DFT results

Formula	Symmetry	Case	observed	Theory	Remark	Result
Ba2Sr2HfZr3O12	P4mm, no. 99	-	-	PBE	doubtful: it includes the strain energy of another functional's geometry	mixing enthalpy with respect to P4/mmm BaSrHf2O6 and P4/mmm BaSrZr2O6 -0.090 meV/atom
MoReSe4	Cm, no. 8	two-dimensional crystal, 2L	-	rev-vdW-DF2	-	workfunction 4.30 eV
ScAlN2	Pmmn, no. 59	-	-	PET-OMat-S (machine-learned potential)	-	mean atomic volume 10.1 Å³/atom
Al3GaO6	R3, no. 146	Mo_Al (site 3 of 3), 1 out of 12	-	PBEsol	doubtful	largest on-site spin moment 2.411 μB
Sn2BiNbO6	R3, no. 146	two-dimensional crystal, layer number N = 1	-	MS2	-	calculated E_gap 2.85 eV
ScInO3 (0001) surface	R-3, no. 148	19.1-Å-thick slab	-	SCAN	-	electron affinity χ 2.99 eV
CoNiGeSi	P4mm	-	-	PET-OMat-S (machine-learned potential)	without LO-TO splitting	ω_max(Γ) 356 cm-1
Ta3Nb	Fm-3m, no. 225	neutral Nb_Ta (next to 4 Nb and 4 Ta), 32-atom supercell, Nb-rich conditions	-	SevenNet-0 (machine-learned potential)	-	formation enthalpy -0.03 eV
Ti2TaNbRu4	P4/mmm, no. 123	neutral B_i, relative to the pure elements, supercell of 32 atoms	-	r2SCAN	doubtful: it includes the strain energy of another functional's geometry	formation enthalpy 0.91 eV
C14 SrMg2 (10-10) surface	P63/mmc, no. 194	5.6-Å-thick slab	-	PBE	-	workfunction 2.73 eV
Ge2SiC3 (010) surface	Cm, no. 8	8.0-Å-thick slab	-	HSE06	doubtful: the step to a band edge, which was taken from another method's bands, may not hold here	calculated E_gap 0.00 eV
BN	P-6m2, no. 187	two-dimensional crystal, 4L	BN (cubic, F-43m): electron affinity = -0.3 eV	LDA	doubtful	electron affinity χ 2.07 eV
In2GaAlN4	P21, no. 4	Fe_Ga, 1 out of 4	-	HSE06	-	calculated widest gap in the density of states around EF 1.917 eV; calculated HOMO-LUMO energy gap ΔEHL 1.917 eV; total spin magnetic moment of the cell 5 μB; largest on-site spin moment 3.727 μB
Ru	-	(10-10) film, about 9 Å thick, with Ni for the outermost Ru	-	PBE	-	mean nearest-neighbour (NN) spacing 2.579 Å; thickness d from the bottommost to the topmost atom 7.333 Å; dNN between a substituted site and the rest of the film 2.531 Å
Cd5HgS2Se4	P3m1, no. 156	In_Cd (site 4 of 5), 5% In doping	-	PBE	-	unit-cell edge length a 4.345 Å; c 21.26 Å; average distance from the impurity site to the 4 nearest atoms 2.643 Å; relative change in mean atomic volume 0.853 %
monoclinic GaTe	-	-	formation enthalpy = -78.8 kJ/mol (298 K, calorimetry)	SevenNet-0+D3(BJ) (machine-learned potential)	-	formation energy -0.31 eV/atom